First-principles data

the gas-phase dissociative electron attachment e⁻ + IrF(NH2) → IrF⁻ + NH2 was studied in CCSD(T)//ωB97X-D3(BJ) (remark: not checked against measurements; a ground state's spin is unsure), where its thermodynamic threshold energy at 0 K equals 1.93 eV.

a neutral Ca atom interacting with a neutral Tl atom in vacuum (lowest electronic state found, head-on collision, by centre-of-mass energy) was studied in scalar-relativistic ωB97M-V (remark: not checked against measurements), where its distance of closest approach at 300 eV equals 0.885 Å, its distance of closest approach at 1000 eV equals 0.642 Å and its distance of closest approach at 3000 eV equals 0.4521 Å.